Computed values

| Crystal | Symmetry | Theory | Heat of formation [eV per atom] |
|---|---|---|---|
| RhNbO4 | I41md | DFT-HSE06 | -1.99 |